Calculated properties

Compound  System  Theory  Remark  Result
α-cristobalite SiO2(101) with 4.9 Q3 silanols (single Si-OH) per nm²  reaction O-H* + Co(iPr-amd)2 → O-Co(iPr-amd)* + HiPr-amd (first ligand exchange; iPr-amd = N,N'-diisopropylacetamidinato), slab model with a 1.63 nm² lateral cell  ωB97M-V//r2SCAN+rVV10  not checked against measurements; its electronic state is in doubt  adsorption energy before reaction (negative if bound) -1.06 eV
dimerized Ge(100)-(2×1) with one terminal Ge-Br bond per dimer atom  etch step (*Ge)2(*GeBr)GeBr + H2O(g) → (*Ge)2(*GeBr)Ge(OH) + HBr(g) (H2O replacing Br), simulation box with 1.28 nm² in-plane area  HSE06-D3(BJ)//r2SCAN+rVV10 with a CCSD(T) cluster correction  not checked against measurements  adsorption energy before reaction (negative if bound) -0.42 eV; reaction energy (from the separated reactants to the separated products) 0.76 eV; reaction energy (from the separated reactants to the adsorbed products, before desorption) 0.50 eV; desorption energy of the gaseous product 0.27 eV